Simulation summary

NaLiCdTiO4 (I-4), +3% biaxial strain in the (001) plane, other dimensions held by M08-SO => calculated band gap 6.74 eV
In4NAs3 (Amm2) by MS2 => density of states within about 0.2 eV of the Fermi level 0.146 states/eV per atom
intermetallic Ti2Pt (C2/m) by HSE06 => calculated band gap 0.00 eV
TiSiC2 (Pmc21) by vdW-DF3-opt2 => volume 11.4 Å³ per atom